First-principles data

low-density a-InGaZnO<sub>4</sub> (ρ = 5.53 g/cm³), O atom (bonded to 1 In, 1 Ga and 1 Zn; 3.02 Å from the defect) at interstitial H (charge -1; as a hydroxyl; nearest metals Ga at 2.3 Å, Zn at 2.4 Å, Zn at 2.7 Å, Ga at 2.8 Å and In at 2.9 Å) by HSE06 on r2SCAN geometries (remark: such values missed their lab check; a learned potential made the glass; metals trap two of the electrons, and in HSE06 such forms are almost never as stable as charge +1) -> ¹⁷O C_Q -5.81 MHz